Simulation summary

* Fe2 supported on trimethylsilylated α-cristobalite SiO2(101) with OSiMe3 and OH surface densities of 2.4 and 2.4 nm⁻², respectively, unreacted on the surface: r²SCAN+rVV10 (remark: this method missed its lab check; may include a change of the surface itself; an atom lies within the surface; rests on an intact structure that is metastable against reacting with the surface; the flat form isn't level) energy of the heaped or upright form less the flat-lying form 0.08 eV
* a 3-atom Cu cluster on bare monoclinic WO3(001), unreacted with the surface: rev-vdW-DF2 (remark: the same calculation in r2SCAN+rVV10 missed its lab check) energy of the heaped or upright form less the flat-lying form 0.47 eV